| Formula | Space group | Case | Theory | Remark | Result |
|---|---|---|---|---|---|
| amorphous Ga-Zn oxide (Ga:Zn = 5:1) | - | Ga atom (neighbours O at 1.79, 1.83, 1.89 and 1.89 Å; nearest metal Ga at 3.00 Å; 4.53 Å from the defect) at an O vacancy with one H 2.2 Å away (charge 0; as H on metal; the missing O was bonded to 2 Ga and 1 Zn; the metals nearest to the vacant site are Ga at 1.8 Å, Ga at 2.0 Å, Zn at 2.4 Å, Ga at 3.1 Å and Ga at 3.1 Å) | r2SCAN | not checked against measurements; a learned potential made the glass; this method's Ga and In couplings were 30 to 70% too small in two measured radicals; the isotropic part lacks core polarization; this form is never the stable one in HSE06 | isotropic ⁶⁹Ga hyperfine interaction A<sub>iso</sub> 57.8 MHz; principal value of A(⁶⁹Ga) with the smallest magnitude 54.0 MHz; principal value of A(⁶⁹Ga) with the second-largest magnitude 54.8 MHz; principal ⁶⁹Ga hyperfine coupling constant of largest magnitude 64.7 MHz |
| Pd-doped Σ11 (332)[1-10] symmetric tilt grain boundary in bcc Mo | - | most energetically favourable site, 1 impurity atom per 0.93 nm² | r2SCAN | - | shortest Pd–Mo interatomic distance involving the solute 2.56 Å; net Bader charge of the Pd solute -1.03 e; atomic volume of the Pd solute (Voronoi) 15.7 Å³ |
| bare wurtzite ZnO(10-10) | - | ordered monolayer of the thiol C11H22S (R-SH → RS* + H*, R = undec-10-enyl, H* on a surface anion), 2.98 molecules per nm², 1 per cell | rev-vdW-DF2 | this kind of calculation missed its lab check; such changes were mostly too negative | surface-dipole contribution to the work function change on coating (vacuum-level step, no band bending) -1.04 eV |
| Al<sub>3</sub>InP<sub>4</sub> | P-43m, no. 215 | point defect Cl<sub>i</sub>, ordered alloy | DD-RSH-CAM | a lower state may be missing; a further charge may be stable; this method missed its lab check | lowest stable charge state q -1 e |